PBEsol+D3 gives cubic BiIn$_{4}$P$_{3}$ (P$\bar{4}$3m) (keeping the In$_{4}$As$_{3}$Bi lattice) (remark: without LO-TO splitting) a highest-frequency Γ mode without LO–TO splitting of 266 cm^-1.
LDA gives ZrNbCGe (P-3m1) a density of states within about 0.2 eV of the Fermi energy of 0.369 states/eV per atom.
r2SCAN+D3(BJ) predicts that monoclinic As$_{2}$Br$_{2}$SSe (Pm) has an atomic volume of 26.1 A^3/atom.
HSE06 predicts that Li3ScAs2 (P-3m1) (remark: doubtful) has a theoretical lowest direct band-gap energy E$_{dir}$ of 1.356 eV.
PBEsol predicts that NbIr3 (Pm-3m) (+2.25% biaxial strain in the (001) plane) has a density of states within about 0.2 eV of the Fermi energy of 0.428 states/eV per atom, an average Fermi velocity of 5.813 10⁵ m/s, an E$_{strained}$ − E$_{unstrained}$ of 26.56 meV/atom and an avg. in-plane stress (+ = tension) of 12.41 GPa.
HSE06 gives HfZr3C2N2 (Pmmm) (on the lattice of HfTi3C2N2) a density of states within about 0.2 eV of the Fermi energy of 0.157 states/eV per atom.
PBEsol predicts that monoclinic Ba$_{2}$Pb$_{3}$S$_{6}$Sn (C2) (remark: doubtful: the cell and its end members may not have kept one structure) has an energy of mixing ΔE$_{mix}$ (reference states: Ba$_{5}$SnS$_{6}$ and Pb$_{5}$SnS$_{6}$, both in space group C2/m) of 0.129 meV/atom.
TM predicts that Sc2HfPt2 (P-3m1) has an atomic volume of 20.2 A^3/atom.
r²SCAN gives CsNbS2 (P-6m2) an atomic volume of 22.6 A^3/atom.
MS-B86bl predicts that NaSbW2O8 (I-4) has an atomic volume of 13.3 A^3/atom.
SCAN predicts that rhombohedral Ba$_{2}$Cl$_{6}$CsNa (R3) (remark: doubtful: it includes the strain energy of another functional's geometry) has a ΔH$_{f}$ of -2.55 eV per atom.
SevenNet-l3i5 (machine-learned potential) predicts that rhombohedral Mo$_{4}$Nb$_{2}$W (R3m) (remark: without LO-TO splitting) has a highest-frequency Γ mode without LO–TO splitting of 225 cm^-1.
N12 predicts that Ba3As2 (P-3m1) has a largest normal-mode wavenumber at the simulation cell's Brillouin-zone center of 128.1 cm^-1.
PBEsol predicts that rhombohedral Br$_{6}$K$_{2}$RbSc (R3) has a ΔH$_{f}$ of -1.88 eV per atom.
SCAN+rVV10 predicts that orthorhombic SSeZr$_{3}$ (Cmcm) (remark: doubtful: it includes the strain energy of another functional's geometry) has a ΔH$_{f}$ of -1.32 eV per atom.
r²SCAN gives Lu2B (Fm-3m) a min. optical phonon freq. at Γ (imag. as negative) of 132.4 cm^-1.
PBEsol predicts that monoclinic GeK$_{6}$PbSe$_{6}$ (Cm) (remark: doubtful) has a directionally averaged hole effective mass (harmonic mean) of 0.732 mₑ.
Measurements on unstrained AlAs (F-43m) find a smallest direct gap of 3.13 eV (Γ point). DD-PBE0 predicts that wurtzite AlAs (P6$_{3}$mc) (uniaxially strained by -2.4% along [0001]) has a theoretical lowest direct band-gap energy E$_{dir}$ of 2.091 eV.
MS-B86bl gives monoclinic O$_{8}$Se$_{3}$Te (C2) a directionally averaged hole effective mass (harmonic mean) of 4.851 mₑ.
PBEsol predicts that β-Ti3Au (Pm-3n) has a resistivity ρ at 300 K of 34.8 μΩ·cm.
r²SCAN predicts that cubic CuPbRhTi (F$\bar{4}$3m) has a theoretical band-gap energy of 0.00 eV.
PBEsol gives cubic CdOSc$_{3}$ (Pm$\bar{3}$m) a bulk modulus B$_{0}$ of 107 GPa.
PET-OMat-S (machine-learned potential) gives trigonal BiGaO$_{6}$Se (P312) a polycrystalline shear modulus in the Voigt-Reuss-Hill approximation of 65.53 GPa, a VRH Young's modulus of 170.0 GPa, a C11 of 258.3 GPa, a C12 of 117.9 GPa, a C13 of 84.51 GPa and a C33 of 190.8 GPa.
r²SCAN predicts that hexagonal Te$_{4}$W$_{3}$ (P6$_{3}$/m) (keeping the Nb$_{3}$Te$_{4}$ lattice) has a min. optical phonon freq. at Γ (imag. as negative) of 33.58 cm^-1.